Computed values

When an O atom (bonded to 2 Ga and 1 Zn; 3.43 Å from the defect) at an O vacancy with two H 3.4 and 5.8 Å away (charge +2; as one H on metal and a hydroxyl; the missing O was bonded to 2 Ga and 1 Zn; the metals nearest to the vacant site are Ga at 1.7 Å, Ga at 2.0 Å, Zn at 2.2 Å, Ga at 3.3 Å and Zn at 3.4 Å) in non-crystalline Ga-Zn oxide of metal composition Ga:Zn = 2:1 is calculated with r²SCAN (remark: such values missed their lab check; a learned potential made the glass; includes a lasting rearrangement of the glass), the NQCC C_Q for ¹⁷O is 5.60 MHz and the quadrupole asymmetry parameter η is 0.44. We ran PBEsol on HSE06 geometries on nitrogen incorporated on the oxygen sublattice paired with nitrogen incorporated on the oxygen sublattice in hexagonal La<sub>2</sub>O<sub>3</sub> (charge +1, spin 1/2, on the O site with 6 La at a mean 2.73 Å and the O site with 4 La at a mean 2.39 Å, about Cs symmetry, nucleus: La with 6 O at 2.33 to 2.86 Å and 2 N at 2.50 to 2.94 Å, 2.94 Å from the atom with the most spin) (remark: this charge is never the stable one) and found that its Voronoi spin population of the atom is 0.050 electrons. We ran r²SCAN+rVV10 on the reaction OH* + H2O2 → OOH* + H2O (surface group's replacement) on InGaZnO<sub>4</sub> (amorphous, OH coverage 6.9 nm⁻²) (periodic cell with a 1.16 nm² cross section) (remark: one patch of a glass that a learned potential made) and found that its highest occupied orbital energy E<sub>HOMO</sub> of the reacted slab (vacuum level at zero, any gaseous product desorbed) is -5.55 eV, its slab LUMO energy relative to vacuum after the reaction step (any gaseous product removed) is -3.72 eV and its μ<sub>after</sub> − μ<sub>before</sub> for the surface in this step (per cell, outward component, without any gaseous product) is 0.19 e Å. When AlH2(iPr-amd) adsorbed on Al-terminated Ni2Al3(10-11) (iPr-amd: N,N'-diisopropylacetamidinate) is calculated with RPBE//rev-vdW-DF2 (remark: the same calculation in rev-vdW-DF2 missed its lab check), the adsorption energy ΔE<sub>ads</sub> (exothermic negative) is -0.20 eV and the formation energy ΔE<sub>f</sub> with respect to solid aluminum and gaseous CH<sub>4</sub>, NH<sub>3</sub> and H<sub>2</sub> is 7.74 eV. When the etch step *TaCl2 + *Cl → TaCl3(g) (the Ta is an adatom, and takes Cl from the terrace) on Ta(110) with 0.8 Cl per nm² on its terrace (1.23 nm² cell) is calculated with RPBE//r²SCAN+rVV10 (remark: not checked against measurements; a higher saddle may lie on the way; a structure isn't fully relaxed; its electronic state is in doubt; the saddle may be that of another motion), the reverse activation energy from the adsorbed products is 0.14 eV. We ran HSE06 + transition-state theory with a kT/h prefactor on a Si dangling bond back-bonded to three O atoms near the interface of SiO<sub>2</sub> on Si<sub>0.75</sub>Ge<sub>0.25</sub>(110) strained to Si (4.3 Å into the amorphous SiO2 from interface 2, total charge 0, reaction: Si-H + H′2 → Si-H′ + HH′) (remark: one path at one site in one model; this method missed its lab check) and found that its log10 of the forward rate constant (s⁻¹) from the ZPE-corrected barrier at 125 °C is -19.7, its log10 of the forward rate constant (s⁻¹) from the ZPE-corrected barrier at 400 °C is -6.2, its log10 of the backward rate constant in s⁻¹, including ZPE correction, at 125 °C is -18.3 and its log10 of the backward rate constant in s⁻¹, including ZPE correction, at 400 °C is -5.3. We ran HSE06 on r²SCAN geometries on F on C's site at the C core of the Lomer edge dislocation in SiC in F-43m (Burgers vector 1/2⟨110⟩, line along ⟨110⟩, glide plane (001), core structure: 5/7 ring, one defect per 12.3 Å of line) (remark: the same calculation in r2SCAN missed its lab check in Si; may be much too strong, as the cell's other dislocations add to the shear; the crystal between the cell's cores is strongly sheared) and found that its defect–dislocation interaction energy, attraction counted as positive, Fermi energy 0.34 eV above the valence band edge is 1.09 eV and its defect–dislocation interaction energy, attraction counted as positive, Fermi energy 2.18 eV above the valence band edge is 2.83 eV. We ran r²SCAN molecular dynamics on one impact of a neutral 50 eV Ar atom on initially clean buckled-dimer Si(100)-p(2×2) with 10.2 Cl atoms added per nm² (incidence angle 0° from the normal, aiming point displaced 0.1 Å from the centre of the widest gap between the outermost atoms, closest approach of the incident line 0.29 Å to Cl 1.1 Å down and 0.60 Å to Si 3.0 Å down from the top, substrate temperature 0 K, depths taken below the uppermost host atom, with negative values above it) (remark: one trajectory, not a mean) and found that its increase in potential energy at t = 416.3 fs is 18.82 eV and its increase in potential energy at t = 500.3 fs is 18.54 eV. When the gas-phase protolysis SiH(N(CH3)2)3 + CH3OH → SiH(N(CH3)2)2(OCH3) + HN(CH3)2 is calculated with r²SCAN-D4//ωB97X-D3(BJ) (remark: the same calculation in ωB97M-V missed its lab check on activation energies), the 298 K activation enthalpy for the singlet channel measured from the separated-reactant asymptote is 49.8 kJ/mol. When monoclinic (P21/c) Hf<sub>0.5</sub>Zr<sub>0.5</sub>O<sub>2</sub> where Ta occupies 12.5% of the cation sites and N occupies 6.25% of the anion sites (relaxed lattice parameters and positions (zero stress), one Hf<sub>14</sub>Zr<sub>14</sub>Ta<sub>4</sub>O<sub>60</sub>N<sub>4</sub> SQS, no configurational averaging) is calculated with r²SCAN+rVV10, the average Bader charge of Ta is 2.93 e, the average Bader charge of Hf is 2.71 e, the average Bader charge of Zr is 2.67 e, the average Bader charge of O is -1.34 e and the average Bader charge of N is -1.65 e. We ran ωB97X-D3(BJ) on the transition state of the gas-phase ligand exchange Ru(acac)3 + BH3 → RuH(acac)2 + BH2OC(CH3)(CHC(CH3)(O)) (doublet path, step 2 of 2; acac: acetylacetonate) and found that its Ru–O distance (bond broken in the reaction) is 2.48 Å, its Ru-O Mayer bond order (bond broken by the reaction) is 0.25, its B–H distance (bond broken in the reaction) is 1.34 Å, its B-H Mayer bond order (bond broken by the reaction) is 0.57, its Ru–H distance (bond formed in the reaction) is 1.70 Å and its Ru-H Mayer bond order (bond formed by the reaction) is 0.40. We ran HSE on single hydrogen atom at an oxygen vacancy site in amorphous In-Sn-Zn oxide, cation ratio In:Sn:Zn = 3:1:2 (site-averaged) (remark: a learned potential made the glass; not checked against measurements) and found that its insertion energy per H into the vacancy from H<sub>2</sub> gas, empty charge state +2, filled charge state +1, E<sub>F</sub> = CBM (negative means favourable) is -0.01 eV.